Simulation summary

amorphous In-Ga-Zn oxide (In:Ga:Zn = 3:2:1), In atom (with a share of the trapped electrons; neighbours O at 2.10, 2.27, 2.30, 2.39 and 2.47 Å; nearest metal In at 2.89 Å; 2.82 Å from the defect) at interstitial H (charge -1; as a hydroxyl; nearest metals Ga at 2.3 Å, Zn at 2.5 Å, Ga at 2.6 Å, In at 2.8 Å and In at 2.8 Å)
functional: r2SCAN meta-GGA
remark: such values missed their lab check, which had only other elements; a learned potential made the glass; metals trap two of the electrons, and in HSE06 such forms are almost never as stable as charge +1; includes a lasting rearrangement of the glass
quadrupole coupling C_Q of ¹¹⁵In: -260 MHz
field-gradient asymmetry η: 0.10

low-density a-InGaZnO$_{4}$ (ρ = 5.53 g/cm³), In atom (bonded to 6 O at 2.08 to 2.47 Å), defect-free, melt-quenched sample 1
functional: LAK on r²SCAN geometries
remark: such values missed their lab check, which had only other elements; a learned potential made the glass
quadrupole coupling C_Q of ¹¹⁵In: 178 MHz

amorphous In$_{2}$O$_{3}$ (a-In$_{2}$O$_{3}$), In atom (bonded to 5 O; 3.10 Å from the defect) at interstitial H (charge -1; as a hydroxyl; nearest metals In at 2.6 Å, In at 2.7 Å, In at 2.8 Å, In at 2.8 Å and In at 3.1 Å)
functional: LAK on r²SCAN geometries
remark: such values missed their lab check, which had only other elements; a learned potential made the glass; it may ionize in a larger cell; metals trap two of the electrons, and in HSE06 such forms are almost never as stable as charge +1; includes a lasting rearrangement of the glass
quadrupole coupling C_Q of ¹¹⁵In: -80 MHz

non-crystalline In–Ga–Zn oxide with [In]:[Ga]:[Zn] = 2:1:2, In atom (bonded to 6 O; 2.80 Å from the defect) at interstitial H (charge -1; as a hydroxyl; nearest metals Zn at 2.4 Å, Ga at 2.5 Å, Ga at 2.6 Å, In at 2.8 Å and Ga at 2.8 Å)
functional: r2SCAN meta-GGA
remark: such values missed their lab check, which had only other elements; a learned potential made the glass; the structure isn't a minimum in HSE06; it may ionize in a larger cell; metals trap two of the electrons, and in HSE06 such forms are almost never as stable as charge +1; includes a lasting rearrangement of the glass
quadrupole coupling C_Q of ¹¹⁵In: 185 MHz
field-gradient asymmetry η: 0.79

amorphous In-Ga mixed oxide with a molar In-to-Ga ratio of 3:1, In atom (bonded to 6 O; 2.78 Å from the defect) at interstitial H (charge -1; as a hydroxyl; nearest metals In at 2.6 Å, In at 2.7 Å, In at 2.8 Å, In at 2.9 Å and In at 3.1 Å)
functional: r2SCAN meta-GGA
remark: such values missed their lab check, which had only other elements; a learned potential made the glass; it may ionize in a larger cell; metals trap two of the electrons, and in HSE06 such forms are almost never as stable as charge +1; the sign means little, as η is near 1
quadrupole coupling C_Q of ¹¹⁵In: 128 MHz
field-gradient asymmetry η: 0.98

amorphous In-Ga-Zn oxide (In:Ga:Zn = 4:2:3), In atom (bonded to 6 O; 2.76 Å from the defect) at interstitial H (charge -1; as a hydroxyl; nearest metals Zn at 2.4 Å, Zn at 2.6 Å, Ga at 2.7 Å, In at 2.8 Å and In at 2.8 Å)
functional: r2SCAN meta-GGA
remark: such values missed their lab check, which had only other elements; a learned potential made the glass; metals trap two of the electrons, and in HSE06 such forms are almost never as stable as charge +1
quadrupole coupling C_Q of ¹¹⁵In: -97 MHz
field-gradient asymmetry η: 0.66

non-crystalline In–Ga–Zn oxide with [In]:[Ga]:[Zn] = 10:1:1, In atom (bonded to 5 O at 2.05 to 2.26 Å), defect-free, melt-quenched sample 2
functional: r2SCAN meta-GGA
remark: such values missed their lab check, which had only other elements; a learned potential made the glass
quadrupole coupling C_Q of ¹¹⁵In: -231 MHz
field-gradient asymmetry η: 0.21